{"compound": "thermal Cu ALD on Cu(111) using Cu(P(CH3)3)(acac) followed by (CH3)2NNH2", "system": "doses: 10 Pa for 2 s then 100 Pa for 10 s, with 5 s purges, acac: acetylacetonate", "method": "a mean-field microkinetic model on rev-vdW-DF2 (worse than guessing on published processes)", "remark": "this model missed its lab check; the model has no sink for the precursor's carbon, so any that stays limits growth; saturation is unsure, as dense layers rebuild the surface; unlimited, CVD-like growth from an endless supply of gas", "net areal density of Cu atoms added per cycle at 100 °C [atoms/nm²]": 22000}